compound	symmetry	case	functional	remark	result
Ca₆ZnAl(100) surface	I4/mmm	t_film = 13.2 Å	HSE	doubtful	electronic density of states near the Fermi level (within about 0.2 eV) 0.705 states/eV per atom
NbV4Mn5	P4/mmm	(101) surface, 5.6 Å film	r²SCAN	-	electronic density of states near the Fermi level (within about 0.2 eV) 0.840 states/eV per atom
Y₄SeS₂	R3̄m	-	HSE	-	electronic density of states near the Fermi level (within about 0.2 eV) 0.379 states/eV per atom
TiPdZnAl	F-43m	-	HSE	-	electronic density of states near the Fermi level (within about 0.2 eV) 0.372 states/eV per atom; mean magnitude of the group velocity on the Fermi surface 5.538 10⁵ m/s
NiPtBi₂	P3̄m1	-	GGA-PBEsol	-	electronic density of states near the Fermi level (within about 0.2 eV) 0.543 states/eV per atom; mean magnitude of the group velocity on the Fermi surface 7.436 10⁵ m/s
RuAl₈(001) surface	I4/mmm	t_film = 7.8 Å	HSE	doubtful	electronic density of states near the Fermi level (within about 0.2 eV) 0.269 states/eV per atom
Ta₄Rh	-	slab cut parallel to the (110) plane, film thickness ~10 Å, {310}-oriented with respect to the parent cubic axes, V in place of the outermost Ta	TASK	-	electronic density of states near the Fermi level (within about 0.2 eV) 0.685 states/eV per atom; spin polarisation of the electronic states near the Fermi level 10.27 %; maximum local spin moment 2.713 μB
UNiSb₂(100) surface	P4/nmm	t_film = 8.6 Å	GGA-PBEsol	-	electronic density of states near the Fermi level (within about 0.2 eV) 2.050 states/eV per atom; spin polarisation of the electronic states near the Fermi level 63.80 %; maximum local spin moment 2.030 μB
Sc₅Zn₄Al(101) surface	P4/mmm	t_film = 9.7 Å	HSE	-	electronic density of states near the Fermi level (within about 0.2 eV) 0.627 states/eV per atom
CoCuAl	P2₁/m	-	HSE03	-	electronic density of states near the Fermi level (within about 0.2 eV) 0.250 states/eV per atom; spin polarisation of the electronic states near the Fermi level -28.56 %; maximum local spin moment 1.905 μB
CrRh₂(101̄0) surface	P6̄2m	t_film = 18.4 Å	r²SCAN	doubtful	electronic density of states near the Fermi level (within about 0.2 eV) 1.009 states/eV per atom; spin polarisation of the electronic states near the Fermi level 47.85 %; maximum local spin moment 3.440 μB
AuAg₃	C2/m	-	GGA-PBEsol	-	electronic density of states near the Fermi level (within about 0.2 eV) 0.243 states/eV per atom; mean magnitude of the group velocity on the Fermi surface 12.33 10⁵ m/s
TiNb₄(001) surface	C2/m	t_film = 8.3 Å	r²SCAN	-	electronic density of states near the Fermi level (within about 0.2 eV) 1.403 states/eV per atom
nickel diselenide	P3̄m1	atomically thin sheet, 2 monolayers	optB86b-vdW	-	electronic density of states near the Fermi level (within about 0.2 eV) 0.513 states/eV per atom
Sc₄RhPd₂Ga(101̄0) surface	R3̄m	t_film = 5.3 Å	r²SCAN	-	electronic density of states near the Fermi level (within about 0.2 eV) 0.748 states/eV per atom
TaCo₂In	Fm3̄m	-	r²SCAN	-	electronic density of states near the Fermi level (within about 0.2 eV) 0.210 states/eV per atom; mean magnitude of the group velocity on the Fermi surface 4.893 10⁵ m/s; spin polarisation of the electronic states near the Fermi level 90.85 %; maximum local spin moment 1.191 μB